Computed values

Zn<sub>7</sub>S<sub>3</sub>TeSe<sub>3</sub> (Cm, No. 8) | Stillinger-Weber (force field) | transverse speed of sound in a polycrystal: 2.594 km/s | elastic Debye temperature: 306.6 K
NiV<sub>2</sub>O<sub>6</sub> (nickel(II) metavanadate) (C2/c, No. 15), neutral vanadium vacancy (Vac<sub>V</sub>), periodic cell with 36 atoms | r²SCAN | net spin moment of the cell: 9 μB | largest spin moment on one atom: 1.909 μB
Fe<sub>3</sub>B<sub>2</sub> (P4/mbm, No. 127), (101) slab, 6.3 Å thick film | GGA-PBEsol | surface energy: 3.23 J/m2
ScCu<sub>2</sub>Si (Cmcm, No. 63), (001) slab, 12.6 Å thick film | HSE | calculated band gap: 0.00 eV
Hf<sub>2</sub>AsP (R3m, No. 160), neutral As vacancy (VAs), 52-atom supercell, referenced to the pure elements | r²SCAN | formation energy: 4.01 eV
Cu<sub>2</sub>HgSnSe<sub>3</sub>Te (Cm, No. 8) | GAM | density of states within about 0.4 eV of the Fermi level: 0.145 states/eV per atom
RuNi<sub>2</sub>Cu (P-6m2, No. 187), (11-20) slab, 7.7 Å thick film | SevenNet-l3i5 (machine-learned potential) | surface energy: 2.05 J/m2
Ti2ZnAl (P4/mmm), neutral Ti-on-Al antisite, 32-atom cell, from the pure elements | HSE (remark: doubtful: it includes the strain energy of another functional's geometry) | formation energy: 1.15 eV
IrCo<sub>7</sub>Ni<sub>2</sub> (C2/m, No. 12) | GGA-PBEsol | density of states within about 0.2 eV of the Fermi level: 1.203 states/eV per atom | spin polarisation near the Fermi level: -56.48 % | largest spin moment on one atom: 1.773 μB
Nb<sub>3</sub>Pd<sub>2</sub> (I4/mmm, No. 139), (101) slab, 11.0 Å thick film | MS-B86bl | density of states within about 0.2 eV of the Fermi level: 0.956 states/eV per atom
ScOCl (scandium oxide chloride) (Pmmn, No. 59) | rVV10 | volume: 18.6 Å³/atom
InAs (indium(III) arsenide), Cl substituting for As (ClAs), site fraction 1/16 | HSEsol | calculated widest gap near the Fermi level: 0.202 eV | calculated gap between filled and empty levels: 0.000 eV [experimental value: undoped InAs (cubic, F-43m): band gap 0.36 eV (300 K)]
B1 lead(II) selenide, Pd substituting for Pb (PdPb), site fraction 1/16 | r²SCAN+rVV10 (remark: doubtful) | substitution energy: 2.12 eV
LaAu<sub>2</sub>Ag<sub>2</sub> (I4/mmm, No. 139) | HSE | calculated band gap: 0.00 eV
HfCoP (Pnma, No. 62), neutral Hf antisite on the Co site (HfCo), 24-atom supercell, referenced to the pure elements | MACE-MPA-0 (machine-learned potential) | formation energy: 2.77 eV
In2BSb3 (I-4m2) | r²SCAN+SOC (remark: doubtful: it includes the strain energy of another functional's geometry) | formation energy: 0.18 eV/atom
MoPt<sub>5</sub> (P-62m, No. 189), (10-10) slab, 4.1 Å thick film | GGA-PBEsol | surface energy: 2.51 J/m2
NiGe (P6/mmm), (10-10) surface, 14.3 Å film | GGA-PBEsol | work function: 4.71 eV
In<sub>5</sub>Sn<sub>3</sub> (P4/mmm, No. 123), Pb substituting for Sn (PbSn) (site 1 of 2), dopant: Pb, 8.33% | r²SCAN (remark: doubtful) | density of states within about 0.4 eV of the Fermi level: 0.444 states/eV per atom
Ba (barium metal), (0001)-oriented film, ~14 Å thick, outermost Ba replaced by Eu | r²SCAN | magnetic moment: 4.15 μB/atom
NaMnCl3 (R-3) | DD-RSH-CAM | calculated band gap: 7.43 eV
Sc<sub>4</sub>Al<sub>3</sub>N<sub>7</sub> (Cm, No. 8), neutral Sc vacancy (VSc) (site 2 of 4), 42-atom supercell, referenced to the pure elements | GGA-PBEsol (remark: doubtful) | formation energy: 8.99 eV
CrAl (Pnma, No. 62), (010) slab, 4.1 Å thick film | GGA-PBEsol (remark: doubtful) | mean distance to the nearest neighbour: 2.381 Å | distance between the film's outermost nuclei: 2.653 Å | shortest distance between two atoms: 2.205 Å
Y<sub>2</sub>Sn<sub>3</sub>Sb (I4<sub>1</sub>/amd, No. 141), neutral Y antisite on the Sn site (YSn) (12-fold site), 24-atom supercell, referenced to the pure elements | GGA-PBEsol | formation energy: 1.09 eV
InGaZnO<sub>4</sub> (indium gallium zinc oxide) (R3m, No. 160), W substituting for Ga (WGa), site fraction 1/4 | r²SCAN+rVV10 (remark: doubtful: the moment doesn't fit the electron count, so bands are partly filled on this k-mesh) | net spin moment of the cell: 2.11 μB | largest spin moment on one atom: 1.012 μB
SrCa2LaIr (P4/mmm), neutral Ca-on-Sr antisite, 30-atom cell, from the pure elements | vdW-DF (remark: doubtful: it includes the strain energy of another functional's geometry) | formation energy: 0.08 eV
Hf<sub>2</sub>Ni<sub>4</sub>ZnAl (P-3m1, No. 164) | PET-OMat-S (machine-learned potential) | bulk modulus: 154 GPa
Ba2AlNbO6 (P4/mmm), neutral Al interstitial, 30-atom cell | HSEsol (remark: doubtful: the moment doesn't fit the electron count, so bands are partly filled on this k-mesh) | calculated widest gap near the Fermi level: 2.061 eV | calculated gap between filled and empty levels: 0.000 eV | net spin moment of the cell: 2.5 μB | largest spin moment on one atom: 0.482 μB
Ge<sub>5</sub>S<sub>2</sub>Se<sub>2</sub>Te (Cm, No. 8) | LDA (remark: doubtful: the gap is so narrow that the bands may be crossed or inverted) | calculated smallest direct gap: 0.068 eV
Ba<sub>2</sub>Ag<sub>4</sub>Sn<sub>3</sub>Bi (P-4m2, No. 115), In substituting for Sn (InSn) (4-fold site), site fraction 1/12 | HSE | substitution energy: -0.03 eV
ZrAu<sub>2</sub>Al (P6<sub>3</sub>/mmc, No. 194), (10-10) slab, 3.8 Å thick film | r²SCAN | mean distance to the nearest neighbour: 2.697 Å | distance between the film's outermost nuclei: 3.108 Å | shortest distance between two atoms: 2.668 Å
BaSrTe<sub>2</sub> (R3m, No. 160) | PET-MAD-S 1.6 (machine-learned potential) | shear modulus (Hill average): 17.40 GPa | Young's modulus (Hill average): 44.27 GPa | elastic constant C11: 50.19 GPa | elastic constant C12: 21.51 GPa | elastic constant C13: 20.92 GPa | elastic constant C33: 66.84 GPa